{"formula": "ordered Cs2PtSTe0.5Se0.5", "sg": "No. 8", "xc": "DFT-LDA", "calculated Eg^dir [eV]": 1.155}
{"formula": "C2BrNO", "sg": "P-1", "case": "at 3 GPa", "xc": "HSE06+D3", "calculated Eg^dir [eV]": 3.883}
{"formula": "LuMoN3", "sg": "Ama2", "xc": "HSE06 hybrid DFT", "calculated Eg^dir [eV]": 2.497}
{"formula": "TiNBr", "sg": "R-3m", "case": "-3% uniaxial strain along [11-20]", "xc": "DD-RSH-CAM", "calculated Eg^dir [eV]": 2.715}
{"formula": "Pt3SeS5", "sg": "No. 156", "xc": "DFT (PBEsol)", "calculated Eg^dir [eV]": 0.691}
{"formula": "Li2InGaSe4", "sg": "I-4", "case": "+3% uniaxial strain along [001], other dimensions held", "xc": "SOGGA11", "calculated Eg^dir [eV]": 2.740}
{"formula": "beryllium peroxide", "sg": "No. 205", "case": "+1% equibiaxial strain in (001)", "xc": "r2SCAN+D3(BJ)-ATM", "calculated Eg^dir [eV]": 5.072}
{"formula": "Li4SrAs2", "sg": "R-3m", "case": "on the lattice of Li4SrP2", "xc": "SCAN0", "calculated Eg^dir [eV]": 3.155}
{"formula": "layered lithium cobaltate", "sg": "No. 166", "case": "uniaxial strain ε = +3.6% along [1-100]", "xc": "HSE06 hybrid DFT", "calculated Eg^dir [eV]": 4.240}
{"formula": "CsYHgF6", "sg": "No. 149", "case": "uniaxial strain ε = -1% along [0001]", "xc": "GLLB-SC", "calculated Eg^dir [eV]": 6.593}
{"formula": "delafossite silver aluminum oxide", "sg": "No. 166", "case": "under 12 GPa", "xc": "TASK", "calculated Eg^dir [eV]": 3.858}
{"formula": "ordered Rb0.5K0.5AgTe", "sg": "No. 164", "xc": "B1WC", "calculated Eg^dir [eV]": 1.401}